| Formula | Space group | Method | Result | observed |
|---|---|---|---|---|
| Rb2NaAgF6 | Fm-3m | r2SCAN | spacing between the uppermost valence band and the next one of like spin 0.00 eV | - |
| CeAuAl | Pnma | r2SCAN | Ce-site μ_spin magnitude (incl. SOC) 0.97 Bohr magnetons; net spin moment with SOC 1.15 μB per formula unit | - |
| BaTa2As2 | I4/mmm | r2SCAN | maximum ρλ over the transport axes 36.6 ×10⁻¹⁶ Ω m² | - |
| Au3Sn4As | Cmmm | r2SCAN | N(E_F) with SOC 0.42 per eV per atom | - |
| Cs3Ag2MnCl8 | P-3m1 | r2SCAN+U+rVV10 | 3p-projected electron count per Cl site in the occupied bands 5.6; occupied Cl 3p band centre relative to E_F -2.32 eV | - |
| TlPuO4 | P21/c | r2SCAN | average volume per atom 16.8 A^3/atom | - |
| BaAl2Se4 | I422 | r2SCAN+rVV10 | energy above the convex hull 9 meV atom⁻¹; atomisation energy per atom 4.44 eV atom⁻¹; density ρ 4.22 g/cm3 | BaAl2Se4 (P4/nnc): density = 4.18 g/cm³ (directly measured density) |
| Pt2AuIn2 | P4/mbm | r2SCAN | heat of formation -0.43 eV atom⁻¹ | - |
| V6CoGe | Pm-3 | r2SCAN | 4p-projected electron count per Ge site in the occupied bands 3.2; occupied Ge 4p band centre relative to E_F -4.01 eV | - |
| BaGdSi4N7 | P63mc | r2SCAN | magnetic moment on the gadolinium atom 6.86 Bohr magnetons | - |
| Cr2PaMoO8 | C2 | r2SCAN+U | conduction-band density-of-states effective mass 1.2 m₀; effective conduction band density of states (300 K) 3.3e+19 cm⁻³; separation between the lowest conduction band and the next one of the same spin 0.93 eV; absolute energy difference between the majority- and minority-spin conduction band edges 0.85 eV; hole mass 2.7 m₀; valence band DOS mass 2.7 m₀ | - |
| C8H14N4O6P2 | P-1 | r2SCAN with spin–orbit coupling | energy separation of the spin-split valence bands 0.00 meV; coefficient α of the SOC-induced valence-band spin splitting 0.00 eV Å; spin splitting Δ_CB 0.00 meV; spin-splitting coefficient α for conduction electrons 0.00 eV Å | - |
| PbOs2O2Cl6 | Immm | r2SCAN+rVV10 | average volume per atom 20.2 A^3/atom | - |
| BaLa2MnS5 | I4/mcm | r2SCAN | total magnetic moment per atom 0.00 μB per atom | - |
| VRh6Sb | P4/mmm | r2SCAN | compression modulus 246 GPa | - |
| Cs2Hg2Te2S | C2/m | r2SCAN+rVV10 | heat of formation -0.76 eV atom⁻¹ | - |
| CsTlAg2F6 | R3 | r2SCAN | average volume per atom 18.6 A^3/atom | - |
| KDySe2 | R-3m | r2SCAN+rVV10 | heat of formation -2.06 eV atom⁻¹ | - |
| SrSc2Pd9 | R-3m | r2SCAN | average Bader charge of Sr 1.40 e; average Bader charge of Sc 1.68 e; average Bader charge of Pd -0.53 e | - |
| RbBa2OsO5 | Immm | r2SCAN | total magnetic moment per atom 0.00 μB per atom | - |
| C7H9ClO3 | P21 | r2SCAN+rVV10 | calculated electronic band gap 3.18 eV | - |
| potassium pentasulfide (K2S5) | P212121 | r2SCAN+rVV10 | conduction-band effective mass 1.60 m₀ | - |
| LaYCuAg | F-43m | r2SCAN | absorption cross section per unit volume of a small sphere in water from 400 to 700 nm 25 μm²/μm³; absorption cross section per unit volume of a small sphere in water from 700 to 1350 nm 7.5 μm²/μm³ | - |
| ordered ScIn0.75Al0.25 | P4/mmm | r2SCAN | compression modulus 74 GPa | - |